DFT results

HfZrO$_4$ (space group Pc), $\mathrm{Cu_{Hf}}$, net spin moment: 3 μB for charge +2, 4 μB for charge +1, metastable defect configuration for charge +2 by DD-r2SCAN (remark: the same atoms are lower as another defect; may be a broken-symmetry spin state; one charge is never the lowest (negative U); the spin is unsure; such values missed their lab check) => effective phonon energy (charge +2, along the +2/+1 configuration coordinate) 26 meV, relaxation energy (charge +1, from the geometry of charge +2) 1.32 eV, Huang Rhys factor (charge +1, from the geometry of charge +2) 39, effective phonon energy (charge +1, along the +2/+1 configuration coordinate) 29 meV, emission width at 0 K (electron capture at charge +2) 0.54 eV
Si-Si bond cleavage in Si(SiH$_3$)$_3$-SiH$_3$ (a cluster model of silicon) by HF$_2$⁻ in aqueous solution, explicit solvation by 3 further H2O, 1 mol dm⁻³ etchant, by an associative mechanism by ωB97M-V/C-PCM//B3LYP-D4 (remark: this method missed its lab check) => Gibbs energy barrier at 25 °C (largest rise from the reactants or any minimum reached first) 137.1 kJ/mol, log10 of the Eyring rate per bond in s⁻¹ (25 °C, 1 mol/L of etchant) -11.2
amorphous InGaZnO_x (In/Ga/Zn molar ratio 2/1/2), Zn atom (bonded to 5 O; 3.38 Å from the defect) at interstitial H (charge +1; as a hydroxyl; nearest metals Ga at 2.3 Å, Zn at 2.4 Å, Ga at 2.5 Å, Ga at 2.9 Å and In at 3.3 Å) by r²SCAN (remark: such values missed their lab check; a learned potential made the glass; includes a lasting rearrangement of the glass) => quadrupole coupling C_Q of ⁶⁷Zn -19.0 MHz, field-gradient asymmetry η 0.82
H$_3$O⁺-mediated Si–O bond hydrolysis in Si(OSiH$_3$)(OH)$_2$–OSiH$_3$ (SiO$_2$ cluster model) in aqueous solution, explicit solvation by 3 further H2O, 1 mol dm⁻³ etchant, by an associative mechanism by PBE0-D3(BJ)/SMD//B3LYP-D4 (remark: this method missed its lab check; probably too high, as the hydronium must stay beside the bond) => Gibbs energy barrier at 25 °C (largest rise from the reactants or any minimum reached first) 87.3 kJ/mol, log10 of the Eyring rate per bond in s⁻¹ (25 °C, 1 mol/L of etchant) -2.5
gas-phase dissociative ionization e⁻ + W(vinyl)F5 → W(vinyl)F4⁺ + F + 2 e⁻ by r2SCAN-D4//ωB97X-D3(BJ) (remark: not checked against measurements) => thermochemical threshold energy at 0 K 12.49 eV
amorphous InGaZnO$_4$ generated with a cooling rate of 270 K/ps, O atom (bonded to 1 In and 2 Ga; 2.70 Å from the defect) at an O vacancy holding one H (charge -1; as H on metal; the missing O was bonded to 2 In and 1 Ga; nearest metals In at 1.8 Å, Ga at 2.1 Å, In at 2.4 Å, In at 3.5 Å and Ga at 3.5 Å) by HSE06 on r2SCAN geometries (remark: such values missed their lab check; a learned potential made the glass; it may ionize in a larger cell; metals trap two of the electrons, and in HSE06 such forms are almost never as stable as charge +1) => quadrupole coupling C_Q of ¹⁷O 6.45 MHz
the aqueous cleavage of the Si-Si bond of SiH2(OH)-SiF3 (a cluster model of silicon) by OH⁻, 3 further explicit waters, etchant at 1 mol/L, associative path by ωB97M-V/SMD//B3LYP-D4 (remark: this method missed its lab check) => Gibbs energy barrier at 25 °C (largest rise from the reactants or any minimum reached first) 52.2 kJ/mol, log10 of the Eyring rate per bond in s⁻¹ (25 °C, 1 mol/L of etchant) 3.6
gas-phase reaction GaEt3 → GaHEt2 + C2H4 by ωB97M(2)//PBE0-D3(BJ) (remark: the same calculation in ωB97M-V missed its lab check) => activation enthalpy at 298 K (one step) 142.3 kJ/mol
isolated neutral Li–Cd atom pair, different orbitals for different spins, lowest state found by scalar-relativistic r2SCAN => expectation value of S² (0.35 Å apart) 0.76, expectation value of S² (0.4 Å apart) 0.76, expectation value of S² (0.45 Å apart) 0.76, expectation value of S² (0.5 Å apart) 0.76, expectation value of S² (0.6 Å apart) 0.76, expectation value of S² (0.7 Å apart) 0.76
complexation reaction [NbO(OH)3(H2O)2] + NH3 ⇌ [NbO(NH3)(OH)3(H2O)] + H2O in aqueous medium by PBE0-D3(BJ)/SMD//B3LYP-D4 with 12 explicit outer waters (remark: not checked against measurements, and ωB97M-V/SMD's mean absolute error on binding constants is 1.8 log units) => log10 of the equilibrium constant at 25 °C 3.2
reaction TaCp(CO)4(g) + 4 SiH3Cl(g) → TaSi2(s) + 2 SiH2Cl2(g) + 5/2 C2H4(g) + 4 CO(g) + 3/2 H2(g) by CCSD(T) with measured sublimation enthalpies and rev-vdW-DF2's formation energy of the solid => reaction enthalpy at 298 K 0.19 eV
gas-phase dissociative electron attachment e⁻ + AlMe(Me-amd) → Al(Me-amd)⁻ + CH3, Me-amd: N,N'-dimethylacetamidinato by r2SCAN-D4//ωB97X-D3(BJ) (remark: not checked against measurements) => thermochemical threshold energy at 0 K 2.23 eV
slab model of the tetragonal HfO$_2$ (101) surface (P42/nmc, free-standing, 6 cation layers), indexed with a = 3.6 Å, b = 3.6 Å, c = 5.2 Å, no adsorbates, Dy-doped in the first cation layer, 2 Dy on Hf sites and 1 O vacancy per 45 Å² cell by r2SCAN on r2SCAN+rVV10 geometries (remark: not checked against measurements; the doped film is only metastable) => solution energy (taking up bixbyite Dy2O3 and giving off monoclinic HfO2) -0.869 eV per Dy, change on doping in the vacuum-level step (face near the dopants minus far face) -0.08 eV
clean (001)-oriented C54 TiSi$_2$ surface, Ru atom (bonded to 4 O, and to Si of the surface) of intact adsorbed RuO4, surface coverage 0.64 nm⁻² by r2SCAN ΔSCF on r2SCAN+rVV10 geometries (remark: not checked against measurements; the thin slab distorts; the surface is metastable, as it has a lower form; partly dissociated, with a bond stretched by over 18%; at best metastable, as a reacted form is lower; a bond of the surface opens; less sure for a transition metal in a compound) => core-level Ru 3d5/2 binding-energy shift (relative to Ru bonded to 4 O in gaseous RuO4, after adding the adsorbate-free surface's work function) -12.09 eV, initial-state part of the Ru 3d5/2 shift (relative to Ru bonded to 4 O in gaseous RuO4, after adding the adsorbate-free surface's work function) -7.85 eV, final-state (screening) part of the Ru 3d5/2 shift (relative to Ru bonded to 4 O in gaseous RuO4, after adding the adsorbate-free surface's work function) -4.24 eV
clean molybdenum (110) surface, HfCl4 adsorbed on a full inhibitor layer of acetic acid (bound by AcOH → C2H3O* + O* + ½ H2; 3.9 per nm²), supercell area of 1.54 nm² by transition-state theory on rev-vdW-DF2//r2SCAN+rVV10 (remark: not checked against measurements; with estimated vibrations) => Arrhenius activation energy of molecular desorption (250 °C) 1.33 eV, log10 of the rate constant of molecular desorption in s⁻¹ (150 °C) 1.3, log10 of the rate constant of molecular desorption in s⁻¹ (250 °C) 4.3, log10 of the rate constant of molecular desorption in s⁻¹ (350 °C) 6.4
an NbOI2-type monolayer of NbOCl2, at +2% biaxial strain, uniform polarization reversal at fixed lattice by DFT-LDA (remark: not checked against measurements) => switching barrier 33.37 meV per 8-atom cell